Computed values

[r2SCAN+rVV10] hydroxylated α-phase Al2O3(0001) at 15.3 bridging OH per nm², reaction O-H* + InCp → O-In* + CpH (first ligand exchange), 1.37 nm² cell: transition-state Hirshfeld charge of the reacting indium atom = 0.34 e, slab HOMO energy vs. vacuum after reaction (any gas-phase product removed) = -5.13 eV, slab LUMO energy relative to vacuum after the reaction step (any gaseous product removed) = -1.31 eV, difference in surface-normal dipole per cell, reacted surface without any gaseous product minus the step's starting surface (positive towards the vacuum) = -0.30 e Å